Eu2H3Br in P-3m1, (11-20) surface, 5.9 Å film by r2SCAN (remark: doubtful: it includes the strain energy of another functional's geometry) → γ_surf 0.63 J/m^2
BaBi2O6 in P-31m, (11-20) surface, 11.2 Å film by mBEEF (remark: doubtful: it includes the strain energy of another functional's geometry) → γ_surf 0.86 J/m^2
orthorhombic hafnium cobalt silicide (HfCoSi3) in Cmmm, no. 65, (010) facet, film thickness 10.2 Å by r2SCAN → γ_surf 2.25 J/m^2
AgInSn3 in C2/m, (001) surface, 5.8 Å film by SevenNet-0 (machine-learned potential) → γ_surf 0.32 J/m^2
cubic Sc-Au-Zn-In compound ScAuZnIn (110) in F-43m, no. 216, film thickness 11.7 Å by HISS+SOC (remark: doubtful: it includes the strain energy of another functional's geometry) → γ_surf 0.96 J/m^2
CoPtNi2Si5 in P3m1, (11-20) surface, 3.7 Å film by MACE-MPA-0 (machine-learned potential) → γ_surf 1.39 J/m^2
cubic cobalt metal (111) in Fm-3m, no. 225, film thickness 14.0 Å by MEAM (force field) → γ_surf 2.09 J/m^2 [measured: Co (Fm-3m): mean surface energy 1.95 J/m² (solid-vapour, near melting point)]
trigonal ordered Rb0.5Na0.5PbAs (11-20) in P3m1, no. 156, film thickness 8.5 Å by HSE06 → γ_surf 0.37 J/m^2
LiC2HO2 in P-1, (010) surface, 14.1 Å film by optB88-vdW → γ_surf 0.45 J/m^2
rhombohedral La-Pt-Cu-Ga compound LaPt4CuGa2 (11-20) in R-3m, no. 166, film thickness 10.6 Å by r²SCAN+SOC (remark: doubtful: it includes the strain energy of another functional's geometry) → γ_surf 1.37 J/m^2
tetragonal Mo-Rh-Zn compound MoRh3Zn2 (101) in P4/mmm, no. 123, film thickness 5.4 Å by PET-OMat-S (machine-learned potential) → γ_surf 1.96 J/m^2
monoclinic Pt-Pd compound PtPd5 (100) in C2/m, no. 12, film thickness 4.5 Å by r²SCAN+SOC (remark: doubtful: it includes the strain energy of another functional's geometry) → γ_surf 1.58 J/m^2
tetragonal Pt-Cu compound PtCu3 (100) in I4/mmm, no. 139, film thickness 3.7 Å by r²SCAN+SOC → γ_surf 1.86 J/m^2
hexagonal perovskite cesium trichlorovanadate(II), (11-20) facet, film thickness 14.4 Å by PBEsol (remark: not the ground state) → γ_surf 0.17 J/m^2
rhombohedral F6GeK2Mn (10-10) in R-3, no. 148, film thickness 7.0 Å by PBEsol+U (remark: doubtful: it includes the strain energy of another functional's geometry) → γ_surf 0.38 J/m^2
Au2Cu2SnSb in I4mm, (100) surface, 6.2 Å film by r2SCAN → γ_surf 0.80 J/m^2
orthorhombic Al3As2P (110) in Cmc2_1, no. 36, film thickness 11.9 Å by LDA (remark: doubtful: it includes the strain energy of another functional's geometry) → γ_surf 0.89 J/m^2
tetragonal Ru-Ni-Al compound RuNi3Al4 (110) in P4/mmm, no. 123, film thickness 6.2 Å by r²SCAN+rVV10 → γ_surf 2.11 J/m^2
In3AlAs2Sb2 in P3m1, (11-20) surface, 8.8 Å film by r2SCAN → γ_surf 0.35 J/m^2
orthorhombic lanthanum iron aluminum oxide (LaFe2AlO6) in Imm2, no. 44, (100) facet, film thickness 11.1 Å by HSE06 → γ_surf 1.05 J/m^2
orthorhombic La-Au-Ag compound La2Au4Ag3 (001) in Fmmm, no. 69, film thickness 7.2 Å by HSE12 (remark: doubtful: it includes the strain energy of another functional's geometry) → γ_surf 0.83 J/m^2
hexagonal Co-Ni compound CoNi (11-20) in P-6m2, no. 187, film thickness 7.4 Å by PET-OMat-S (machine-learned potential) → γ_surf 2.52 J/m^2
orthorhombic vanadium cobalt nickel silicide (VCo2NiSi5) in Imm2, no. 44, (100) facet, film thickness 7.5 Å by SevenNet-0 (machine-learned potential) → γ_surf 1.38 J/m^2
trigonal strontium magnesium zinc silicide (SrMgZn2Si2) in P-3m1, no. 164, (11-20) facet, film thickness 8.4 Å by MS-PBEl (remark: doubtful: it includes the strain energy of another functional's geometry) → γ_surf 0.63 J/m^2
Ca2Zn3Al in Cm, (010) surface, 6.7 Å film by SOGGA (remark: doubtful: it includes the strain energy of another functional's geometry) → γ_surf 1.10 J/m^2
WMo2Si6 in Fmmm, (010) surface, 7.8 Å film by r2SCAN → γ_surf 2.48 J/m^2
monoclinic yttrium scandium indium nitride (Y3Sc2InN6) in C2/m, no. 12, (100) facet, film thickness 15.0 Å by PBEsol → γ_surf 2.50 J/m^2
orthorhombic CdMg2S2Se (010) in Cmc2_1, no. 36, film thickness 10.7 Å by HISS (remark: doubtful: it includes the strain energy of another functional's geometry) → γ_surf 0.51 J/m^2
tetragonal Rh-Pt compound Rh5Pt2 (001) in I4/mmm, no. 139, film thickness 13.4 Å by SOGGA (remark: doubtful: it includes the strain energy of another functional's geometry) → γ_surf 2.19 J/m^2
orthorhombic GeSiTi (010) in Fdd2, no. 43, film thickness 10.8 Å by WC (remark: doubtful: it includes the strain energy of another functional's geometry) → γ_surf 1.96 J/m^2
monoclinic potassium zirconium fluoride (110) in C2/c, no. 15, film thickness 11.3 Å by LDA (remark: doubtful: it includes the strain energy of another functional's geometry) → γ_surf 0.41 J/m^2
trigonal NiP2Si (11-20) in P3m1, no. 156, film thickness 3.4 Å by PET-OMat-S (machine-learned potential) → γ_surf 0.88 J/m^2